DFT results

PET-MAD-S 1.6+D3(BJ) (machine-learned potential) run on Zr2S3Se in Pmn21 finished: formation energy = -1.81 eV per atom
LDA run on Ti3Ir in Immm (remark: doubtful: it includes the strain energy of another functional's geometry) finished: formation energy = -0.60 eV per atom
r2SCAN run on Co₃Ru₃Ge₂Si in P6̄2m finished: formation energy = -0.12 eV per atom
r2SCAN+SOC run on ordered ScCu₂Al₂.₅Ga₀.₅ in Cmmm finished: formation energy = -0.38 eV per atom
r2SCAN+SOC run on BaCa₂Mg in P4mm (remark: doubtful: it includes the strain energy of another functional's geometry) finished: formation energy = -0.02 eV per atom
r2SCAN run on ScCuSe₂ in P2/m (remark: doubtful: it includes the strain energy of another functional's geometry) finished: formation energy = -1.29 eV per atom
rVV10 run on V₃Te₂ in I4/mmm, free-standing 2D crystal, 1 monolayer finished: formation energy = -0.06 eV per atom
LDA+SOC run on CdPSe₂S in C2/m, free-standing 2D crystal, 1 monolayer (remark: doubtful: it includes the strain energy of another functional's geometry) finished: formation energy = -0.30 eV per atom
mBEEF run on RbKMg₂BiSb in Imm2 finished: formation energy = -0.59 eV per atom
r2SCAN run on ordered Na₀.₂₅Li₀.₇₅AuBr₂ in R3̄m finished: formation energy = -1.00 eV per atom
r2SCAN run on orthorhombic inverse perovskite Ca₃SiO in Pnma finished: formation energy = -1.64 eV per atom
rev-vdW-DF2 run on Ta4Te3S5 in Pm finished: formation energy = -0.87 eV per atom